First-principles data

Task: estimate the HSE06@PBE result for PbGeSiO6 (P2).
Answer: calculated Eg^dir 3.365 eV

Q: What does PBE give for Ta2Nb2C2TeS (Pmm2) (+3% uniaxial strain along [010])?
A: The unit-cell edge length a is 3.100 Å, the b-axis length is 3.332 Å, the lattice constant c is 11.69 Å, the D_calc is 10.06 g/cc, the average nearest-neighbor distance is 2.396 Å and the shortest C–neighbor distance in the first coordination shell is 2.244 Å.

Task: estimate the PBEsol result for hcp Sc (P63/mmc).
Answer: lowest ω_opt(Γ) (< 0 if imaginary) 136.7 cm⁻¹

Task: estimate the SevenNet-l3i5 (machine-learned potential) result for Mg4SSeTe2 (P4/mmm, No. 123).
Answer: bulk elastic modulus 51 GPa